Simulation summary

[r2SCAN] a-InGaZnO4 model prepared by cooling at 3 K/ps, O atom (bonded to 1 In, 1 Ga and 1 Zn; 3.62 Å from the defect) at interstitial H (charge -1; as a hydroxyl; nearest metals Zn at 2.5 Å, Ga at 2.7 Å, Ga at 2.8 Å, Zn at 2.8 Å and In at 2.9 Å) (remark: such values missed their lab check; a learned potential made the glass; metals trap two of the electrons, and in HSE06 such forms are almost never as stable as charge +1): quadrupole coupling C_Q of ¹⁷O = 5.14 MHz, field-gradient asymmetry η = 0.42